According to r²SCAN+rVV10, a bilayer of CaPS3 has a normal stiffness of 42.0 GPa/nm, a shear stiffness of 9.4 GPa/nm and a gap between the layers' outermost nuclei of 3.219 Å.

According to r²SCAN+rVV10, bilayer VPS3 has a normal stiffness of 54.5 GPa/nm, a shear stiffness of 13.8 GPa/nm and a gap between the layers' outermost nuclei of 3.273 Å.

At the r²SCAN+rVV10 level, bilayer SnSe2 shows a normal stiffness of 42.5 GPa/nm, a shear stiffness of 15.9 GPa/nm and a gap between the layers' outermost nuclei of 3.087 Å.

According to r²SCAN+rVV10, a bilayer of PdI2O6 (remark: this method failed a lab check: normal stiffness) has a normal stiffness of 147.0 GPa/nm.

At the r²SCAN+rVV10 level, a bilayer of PbAs2Te4 shows a normal stiffness of 28.6 GPa/nm, a shear stiffness of 15.5 GPa/nm and a gap between the layers' outermost nuclei of 2.990 Å.

At the r²SCAN+rVV10 level, a bilayer of Bi2S3 shows a normal stiffness of 39.4 GPa/nm, a shear stiffness of 16.4 GPa/nm and a gap between the layers' outermost nuclei of 2.789 Å.

According to r²SCAN+rVV10, bilayer HfTeS4 has a normal stiffness of 49.9 GPa/nm, a shear stiffness of 13.8 GPa/nm and a gap between the layers' outermost nuclei of 2.942 Å.

According to r²SCAN+rVV10, bilayer 1T′-MoTe2 has a normal stiffness of 44.1 GPa/nm, a shear stiffness of 15.3 GPa/nm and a gap between the layers' outermost nuclei of 3.045 Å.

According to r²SCAN+rVV10, a bilayer of LaTe2S has a normal stiffness of 57.2 GPa/nm, a shear stiffness of 15.7 GPa/nm and a gap between the layers' outermost nuclei of 3.722 Å.

According to r²SCAN+rVV10, a bilayer of CrO2F2 (remark: this method failed a lab check: normal stiffness) has a normal stiffness of 53.9 GPa/nm.

According to r²SCAN+rVV10, a bilayer of Mg2Al2Te5 has a normal stiffness of 29.7 GPa/nm, a shear stiffness of 8.3 GPa/nm and a gap between the layers' outermost nuclei of 3.573 Å.

According to r²SCAN+rVV10, bilayer Nb2Se has a normal stiffness of 75.9 GPa/nm, a shear stiffness of 31.9 GPa/nm and a gap between the layers' outermost nuclei of 2.772 Å.

According to r²SCAN+rVV10, bilayer Hf3Te2 has a normal stiffness of 59.7 GPa/nm, a shear stiffness of 26.3 GPa/nm and a gap between the layers' outermost nuclei of 3.085 Å.

According to r²SCAN+rVV10, a bilayer of LiOH (remark: this method failed a lab check: normal stiffness) has a normal stiffness of 62.7 GPa/nm.

At the r²SCAN+rVV10 level, bilayer GaGeTe shows a normal stiffness of 36.4 GPa/nm, a shear stiffness of 12.3 GPa/nm and a gap between the layers' outermost nuclei of 3.527 Å.

At the r²SCAN+rVV10 level, a bilayer of SbAsO3 (remark: this method failed a lab check: normal stiffness) shows a normal stiffness of 73.6 GPa/nm.